DFT results

Crystal & Space group & System & Functional & Average distance between the defect O and its 2 neighbouring Si atoms in a supercell of 64 lattice sites sampled at a single k-point [Å] \\
\hline
diamond cubic Si & Fd-3m & Pt on Si's site next to interstitial O, charge +1, Cs symmetry & PBEsol at r²SCAN's lattice & 1.631 \\